Calculated properties

Formula, Space group, System, Functional, Remark, Result
"bare cubic TaN(100), distorted", -, "reaction Ru(dmpd)2 → C14H21Ru* + H* (by C-H scission, on the surface's metal atoms; Ru(dmpd)2 = bis(2,4-dimethylpentadienyl)ruthenium), surface cell area 1.54 nm², p = 10 Pa", transition-state theory on r2SCAN+rVV10, this method missed its lab check on sticking probabilities; its electronic state is in doubt; other bonds change too; the ideal slab's distortion is peculiar to this cell, log10 of the rate constant of the reverse reaction in s⁻¹ at 250 °C 3.4; log10 of the reaction probability per surface collision at 250 °C 0.0
pristine amorphous HfO2, -, "reaction MoO2Cl2 → MoO2Cl* + Cl* at a full inhibitor layer of butanethiol (bound by BuSH → C4H9S* + H*; 0.8 per nm²), surface cell area 1.19 nm², p = 10 Pa", transition-state theory on r2SCAN+rVV10, not checked against measurements; an unconfirmed saddle; one patch of a glass that a learned potential made; with estimated vibrations, "Arrhenius parameter Ea for the rate constant from the adsorbed state at 400 °C 1.15 eV; log10 of the prefactor of the reaction from the adsorbed state in s⁻¹ at 400 °C 13.2; base-10 logarithm of the unimolecular rate constant from the adsorbed state in s⁻¹ at 400 °C 4.6; log10 of the rate constant of the reverse reaction in s⁻¹ at 400 °C 4.4; log10 of the forward rate per site in s⁻¹ at 400 °C, ignoring the reverse reaction 4.0"
ZB gallium(III) arsenide, -, "point defect As_Ga, charge 0, atom: Ga with 4 As at 2.45 Å, 4.0 Å from the defect", HSE06 ΔSCF on r2SCAN geometries, "such values missed their lab check, which had only other elements; one k-point can split like atoms by about 0.3 eV", Ga 2p core-electron binding energy shift (ΔCEBE) relative to the pristine lattice 0.03 eV
single Rh atom on freestanding 1H-MoSe2 monolayer with one Se vacancy in the top Se layer, -, -, HSE06+rVV10 on r2SCAN+rVV10 geometries, the same calculation in r2SCAN+rVV10 missed its lab check, "−ΔE_ads at the most stable site, relative to the free atom 4.61 eV; ETS (through-sheet penetration, free atom = 0) -1.20 eV; energy at the global minimum site vs. adatom on the pristine sheet -2.18 eV; relative energy of the pass-through transition state (zero: adatom on pristine sheet) 1.22 eV"
W located at the Σ5 (001) twist grain boundary of fcc Rh, -, A = 0.72 nm² per solute, DFT-PBEsol, the same calculation in r2SCAN missed its lab check, "ΔE_seg for the most stable segregation site, bulk Rh substitutional reference (negative = attractive) -0.18 eV"
low quartz (silicon dioxide), -, "B_Si-S_O pair, charge +2, C1 symmetry, local vibrational mode: the highest of 2", DFT (r2SCAN), "its lab check passed, but had no case like this", harmonic frequency 1486 cm^-1; harmonic LVM frequency for ¹⁰B instead of ¹¹B at the defect B site 1533 cm^-1
the gas-phase ligand exchange ZnCl2 + SiH2Cl2 → ZnHCl + SiHCl3, -, -, CCSD(T)//ωB97X-D3(BJ), not checked against measurements, enthalpy change from reactants to products at 298 K 24.3 kJ mol⁻¹
CHCCC(a) → CHC(a) + C2(a) on the ruthenium (0001) surface, -, -, r2SCAN+rVV10//rev-vdW-DF2, the same calculation in rev-vdW-DF2 missed its lab check, activation energy from the adsorbed reactant 1.27 eV
indium gallium zinc oxide, P2/m, "point defect Li_Zn, Ga and Zn ordered in rows, charge +1, spin 1, about C1 symmetry, nucleus: Ga with 5 O at 1.85 to 2.10 Å, 1.98 Å from the atom with the most spin, mean of 2 alike", hybrid DFT (HSE06), -, CQ(⁶⁹Ga) 22.7 MHz; quadrupolar asymmetry parameter ηQ 0.57; Voronoi spin population of the atom -0.010 electrons; local s-channel spin population (PAW-sphere projection) -0.004 electrons; PAW-sphere p spin population of the atom -0.009 electrons; d-orbital spin population in the atom's PAW sphere -0.001 electrons
monoclinic zirconium oxide, -, "point defect Hg_Zr, overall spin moment 1 μB when the defect charge is -3, 0 μB when it is -4", DFT (r2SCAN), "one charge is never the lowest (negative U); it has rearranged away from the named sites; the host also self-traps holes; such barriers missed their lab check, and real ones can be far lower", "height of the crossing point above the initial-state minimum in the configuration coordinate diagram, hole capture at q = -4 1.08 eV; Marcus-theory energy barrier to hole capture, initial charge -4 0.52 eV"
gas-phase dissociative electron attachment e⁻ + SiH2Et2 → SiHEt2⁻ + H, -, -, CCSD(T)//ωB97X-D3(BJ), not checked against measurements, thermodynamic threshold energy at 0 K 2.88 eV
gas-phase ion-pair formation e⁻ + InH(NMe3) → InH⁻ + NMe3⁺ + e⁻, -, -, r2SCAN-D4//ωB97X-D3(BJ), not checked against measurements, thermodynamic threshold energy at 0 K 7.58 eV
Ti + Bi system (two neutral atoms in free space), -, "lowest state identified, spin-unrestricted SCF", scalar-relativistic MP2, unlike r2SCAN's, net number of unpaired spins at a separation of 1.8 Å 1; net number of unpaired spins at a separation of 2 Å 1
"Cu native-oxide surrogate, Cu2O(100) with 5.6 bridging OH per square nanometer", -, "inhibitor layer of butanal (bound by butanal → C4H8O*), 1.43 nm² periodic slab model", optB88-vdW//r2SCAN+rVV10, r2SCAN+rVV10 missed its lab check on layers' densities and losses; sensitive to the site; this layer may not form, reaction energy per additional molecule on increasing the coverage from 4.2 to 4.9 nm⁻² -0.38 eV; reaction energy per additional molecule on increasing the coverage from 4.9 to 5.6 nm⁻² 0.15 eV
"one Rh atom on free-standing monolayer 1H-MoS2 with one S vacancy in the top face, under 2% biaxial tensile strain", -, -, r2SCAN+rVV10, not checked against measurements, "crossing barrier from the upper face to the lower face, with the landed adatom as initial state 3.58 eV; bottom-to-top penetration barrier (Eb) from the as-landed adsorbed state 1.86 eV"
a-InGaZnO (In:Ga:Zn = 2:1:1), -, "In atom (bonded to 5 O; 3.80 Å from the defect) at interstitial H (charge -1; as H on metal; nearest metals Ga at 1.8 Å, In at 2.0 Å, Zn at 2.5 Å, In at 3.1 Å and Ga at 3.2 Å)", HSE06 on r2SCAN geometries, "such values missed their lab check, which had only other elements; a learned potential made the glass; usually not the lowest form at this charge", ¹¹⁵In quadrupolar coupling constant C_Q -263 MHz